[DD-PBE0 on HSE06 geometries] ZrHfO4 [Pc, #7], W substituting for Hf paired with the Hf vacancy, polar orthorhombic phase, Hf and Zr in alternate (001) planes, charge -1, spin 1/2, about C1 symmetry, nucleus: Zr with 7 O at 2.03 to 2.30 Å, 4.17 Å from the atom with the most spin (remark: this charge is never the stable one; the isotropic part is numerically unsure by about 3 MHz; the isotropic part lacks core polarization): ⁹¹Zr Fermi contact term A_iso = -15.6 MHz
[r2SCAN] silver at the Σ9 (221)[1-10] symmetric tilt grain boundary in fcc rhodium, one segregated atom for every 0.87 nm² of boundary (remark: only its sign was checked against measurements; the host has moments that may be an artifact): Δ(2γ_int) per solute atom in the Rice-Wang model, solute in the as-cleaved position (negative = embrittling) = -0.69 eV, Δ(2γ_int), solute left at its as-cleaved site = -0.13 J m⁻²
[r2SCAN+rVV10] α-cristobalite SiO2(101) slab bearing 4.9 single silanols (≡Si-OH) per square nanometer of surface, band of the antisymmetric N-C stretch of CH3 bonded to N (mixed with the rock of CH3 bonded to N; the higher in wavenumber of 2 such; one mode per cell) at the reacting site after the step O-HfCl3* + Me2NNH2 → O-HfCl2(NHNMe2)* + HCl (earlier: HfCl4 binds at O-H and loses Cl as HCl), 1.6 nm² supercell (remark: not checked against measurements; the product may have lower forms): infrared band strength per cell for out-of-plane polarisation = 0.9 km/mol
[r2SCAN with HSE06 band edges] Al3InAs4 [P-43m, #215], Co substituting for In, ordered alloy, under the most favorable growth conditions for the defect, Δμ_Co = -0.17 eV and Δμ_In = -0.44 eV relative to the elemental phases (remark: the defect may not keep this charge in a larger cell; not checked against measurements): formation energy at the VBM for charge state +2 = 2.09 eV
[r2SCAN] amorphous In-Ga-Zn oxide (In:Ga:Zn = 2:1:2), In atom (with a share of the trapped electrons; neighbours O at 2.10, 2.24, 2.28 and 2.46 Å; nearest metal Ga at 2.62 Å; 2.2 Å from the defect) at an O vacancy holding one H (charge -1; as H on metal; the missing O was bonded to 3 In and 1 Ga; nearest metals Ga at 1.8 Å, In at 2.2 Å, In at 2.4 Å, In at 2.5 Å and Ga at 3.4 Å) (remark: such values missed their lab check, which had only other elements; a learned potential made the glass; it may ionize in a larger cell; metals trap two of the electrons, and in HSE06 such forms are almost never as stable as charge +1): ¹¹⁵In C_Q = -409 MHz, EFG asymmetry parameter η = 0.32
[HISS] an N vacancy near the interface of Si3N4 on the polar faces of Al0.25Ga0.75N, 1.2 Å into the amorphous Si3N4 from interface 1, the metal face, (0001), of Al0.25Ga0.75N against Si3N4 (remark: one site in one model; a metastable level in HSE06; the same calculation in HSE06 missed its lab check): (+3/+2) charge transition level above the VBM of Al0.25Ga0.75N = 1.80 eV, (+2/+1) charge transition level above the VBM of Al0.25Ga0.75N = 1.09 eV
[r2SCAN] SiC [F-43m, #216], missing carbon atom at the silicon-terminated core of the 90° Shockley partial, Burgers vector 1/6⟨112⟩, line along ⟨110⟩, glide plane (111), core structure: glide set, with the double-period reconstruction, one defect per 12.3 Å of line (remark: not checked against measurements): charge transition level ε(+2/+1) at the dislocation core, relative to the bulk VBM = 0.69 eV, charge transition level ε(+1/0) at the dislocation core, relative to the bulk VBM = 0.91 eV, bulk defect level (+2/+1) above Ev = 1.31 eV, bulk defect level (+1/0) above Ev = 1.53 eV
[PBEsol on HSE06 geometries] baddeleyite (ZrO2), Cl substituting for O paired with N substituting for O, charge +3, spin 1/2, on the O site with 3 Zr at a mean 2.09 Å and the O site with 3 Zr at a mean 2.09 Å, about C1 symmetry, nucleus: Zr with 7 O at 2.07 to 2.29 Å, 3.02 Å from the atom with the most spin (remark: the isotropic part is numerically unsure by about 3 MHz; the isotropic part lacks core polarization): ⁹¹Zr Fermi contact term A_iso = -14.0 MHz